At the LAK on r2SCAN geometries level, a Zn atom (neighbours O at 1.94, 1.99, 2.04 and 2.35 Å; nearest metal Ga at 2.96 Å; 6.34 Å from the defect) at an O vacancy holding one H (charge 0; as H on metal; the missing O was bonded to 1 In, 2 Ga and 1 Zn; nearest metals Ga at 1.8 Å, In at 2.5 Å, Ga at 2.6 Å, Zn at 2.6 Å and Zn at 3.3 Å) in low-density a-InGaZnO₄ (ρ = 5.53 g/cm³) (remark: a learned potential made the glass; it may ionize in a larger cell; this form is never the stable one in HSE06) shows a s-projected atomic spin population (PAW sphere) of 0.004 electrons, an α minus β p-electron population in the atom's PAW sphere of 0.000 electrons and a local d spin magnetization in the PAW sphere of 0.001 electrons.